DFT results

The silicon self-interstitial in 3C-carborundum (3C polytype, charge +3, spin 1/2, about C3v symmetry, nucleus: Si with 4 C at 1.81 to 2.00 Å and 1 Si at 2.38 Å, 2.38 Å from the atom with the most spin, mean of 3 alike) was studied in PBEsol on HSE06 geometries (remark: the cell is far too small for this state), where its atomic spin population (Voronoi partitioning) equals 0.013 electrons.

Within HSE06, the yttrium-fluorine pair (Y_Zr–F_O) in hafnium zirconate (Pc, #7) (polar orthorhombic phase, Hf and Zr in alternate (001) planes, charge -1, spin 1/2, on the O site with 1 Hf and 2 Zr at a mean 2.11 Å, about C1 symmetry, nucleus: Hf with 7 O at 2.05 to 2.25 Å, 3.24 Å from the atom with the most spin) (remark: this charge is never the stable one) is found to have an atomic spin population (Voronoi partitioning) of 0.067 electrons, a site-projected net spin of p character (PAW sphere) of 0.001 electrons and a d contribution to the site's PAW-sphere spin magnetisation of 0.053 electrons.

The oxygen-sulfur pair (O_i–S_Ge) in diamond-cubic germanium (Fd-3m, #227) (at the measured lattice, charge +1, spin 1/2, about C1 symmetry, nucleus: Ge with 4 Ge at 2.43 to 2.45 Å, 2.43 Å from the atom with the most spin) was studied in PBEsol on HSE06 geometries, where its atomic spin population (Voronoi partitioning) equals 0.029 electrons.

Within r2SCAN on HSE06 geometries, a substitutional silver impurity at the silicon site in zinc blende GeSi (an ordered alloy, charge -2, spin 1/2, about C1 symmetry, nucleus: Si with 4 Ge at 2.39 to 2.41 Å, 2.39 Å from the atom with the most spin) is found to have an atomic spin population (Voronoi partitioning) of 0.033 electrons.

The carbon-arsenic pair (C_i–As_C) in diamond (carbon) (charge +2, spin 1/2, about Cs symmetry, nucleus: C with 4 C at 1.52 to 1.55 Å, 2.29 Å from the atom with the most spin, mean of 2 alike) was studied in r2SCAN on HSE06 geometries, where its atomic spin population (Voronoi partitioning) equals 0.038 electrons.

The vacancy-calcium pair (V_O–Ca_Y) in bixbyite yttrium sesquioxide (charge 0, spin 1/2, on the Y site with 6 O at a mean 2.28 Å, about C1 symmetry, nucleus: Y with 5 O at 2.22 to 2.30 Å, with the most spin) was studied in DD-PBE0 on HSE06 geometries, where its atomic spin population (Voronoi partitioning) equals 0.231 electrons.

Within r2SCAN on HSE06 geometries, the zirconium-zirconium pair (Zr_Hf–Zr_Hf) in m-hafnium(IV) oxide (charge -1, spin 1/2, about C1 symmetry, nucleus: Zr with 7 O at 2.10 to 2.27 Å, part of the defect, 3.29 Å from the atom with the most spin) is found to have an atomic spin population (Voronoi partitioning) of 0.230 electrons.

Within HSE06, a substitutional nickel impurity at the titanium site in rutile titanium(IV) oxide (charge -1, spin 1/2, about C2h symmetry, nucleus: Ti with 6 O at 1.86 to 2.01 Å, 3.53 Å from the atom with the most spin, mean of 4 alike) is found to have an atomic spin population (Voronoi partitioning) of 0.010 electrons and a d contribution to the site's PAW-sphere spin magnetisation of 0.011 electrons.

The germanium-fluorine pair (Ge_La–F_O) in hexagonal lanthanum sesquioxide (P-3m1, #164) (charge -1, spin 1/2, on the O site with 4 La at a mean 2.39 Å, about C1 symmetry, nucleus: La with 7 O at 2.35 to 2.81 Å, 3.9 Å from the atom with the most spin) was studied in HSE06 (remark: this charge is never the stable one), where its atomic spin population (Voronoi partitioning) equals 0.005 electrons, its site-projected net spin of p character (PAW sphere) equals 0.001 electrons, its d contribution to the site's PAW-sphere spin magnetisation equals 0.003 electrons and its f-orbital spin population in the atom's PAW sphere equals 0.001 electrons.

The vacancy-carbon pair (V_As–C_As) in cubic gallium monoarsenide (charge -1, spin 1/2, about C1 symmetry, nucleus: Ga with 3 As at 2.48 to 2.49 Å, with the most spin) was studied in DD-PBE0 on HSE06 geometries (remark: this charge is never the stable one), where its atomic spin population (Voronoi partitioning) equals 0.359 electrons.

Within PBEsol on HSE06 geometries, a substitutional hafnium impurity at the gallium site in 3C-gallium monophosphide (charge -1, spin 1, about C3v symmetry, nucleus: Ga with 4 P at 2.34 to 2.37 Å, 3.88 Å from the atom with the most spin, mean of 3 alike) is found to have an atomic spin population (Voronoi partitioning) of 0.020 electrons.

The vacancy-bismuth pair (V_Si–Bi_Si) in diamond cubic elemental silicon (charge -1, spin 1, about C3v symmetry, nucleus: Si with 4 Si at 2.36 to 2.37 Å, 2.36 Å from the atom with the most spin, mean of 6 alike) was studied in HSE06, where its atomic spin population (Voronoi partitioning) equals 0.037 electrons, its atomic s spin population ρ_s (PAW sphere) equals 0.001 electrons, its site-projected net spin of p character (PAW sphere) equals 0.009 electrons and its d contribution to the site's PAW-sphere spin magnetisation equals 0.003 electrons.